Simulation summary

## nitrided SiO2 on Si(110), Si atom (bonded to 3 O at 1.61 to 1.64 Å and 1 Si at 2.39 Å; 1.5 Å into the amorphous SiO2 from the interface) in a stack
PBEsol ΔSCF on HSE06 geometries results
remark: atoms' shifts narrowly missed their lab check; one small model of the interface; the frozen core made Si's shifts 12% too large in test molecules; includes this model's interface dipole
Si 2p BE shift (reference: mean Si⁰ peak position inside the Si layer): 2.33 eV
initial-state shift ΔE<sub>B</sub> of the Si 2p level relative to its mean in the interior of the silicon: 1.12 eV
core-hole screening contribution to the Si 2p shift with respect to the average line inside the elemental silicon: 1.21 eV

## c-Si, Sb–As defect pair (Sb<sub>Si</sub>–As<sub>Si</sub>), charge 0, atom: Si with 3 Si at 2.35 Å and 1 As at 2.36 Å, 2.4 Å from the defect
HSE06 ΔSCF on r2SCAN geometries results
remark: such values missed their lab check; one k-point can split like atoms by about 0.3 eV; the frozen core may make Si's shifts 10 to 20% too large
Si 2p XPS chemical shift relative to the defect-free host: 0.22 eV